Calculated properties

formula  symmetry  system  method  remark  transition level ε(+1/0) measured from the VBM [eV]  transition level ε(+1/0) measured down from the CBM [eV]
3C-SiC  F-43m  vanadium (V, which isn't a vacancy) on Si's site, net spin 0 μB at charge +1 and 1 μB at charge 0  r2SCAN  this method missed its lab check  1.07  0.65